Calculations on AlInB8P6Sb4 (Pm) (+2% [010] uniaxial strain) with HSE06 yield a calculated minimum direct energy gap of 0.913 eV, a total energy per atom referenced to zero strain of 4.165 meV per atom and an applied uniaxial stress (σ > 0 for tension) of 4.126 GPa.
With HSE06, we obtain for Ca2AlGaSn2H2 (P3m1) a calculated minimum direct energy gap of 1.501 eV.